Simulation summary

Compound  Space group  System  Functional  Remark  ⁷³Ge isotropic HF parameter a [MHz]  ⁷³Ge dipolar hyperfine constant T (A∥ = a_iso + 2T) [MHz]
diamond-cubic Ge  Fd-3m  vacancy of Ge next to interstitial H, at the measured lattice, charge 0, spin 1/2, about Cs symmetry, nucleus: Ge with 3 Ge at 2.46 to 2.55 Å and 1 H at 2.72 Å, 3.57 Å from the atom with the most spin, mean of 2 alike  DD-PBE0 on HSE06 geometries  probably depends on the cell's size; sensitive to the k-mesh; the isotropic part lacks core polarization  -27.7  -1.81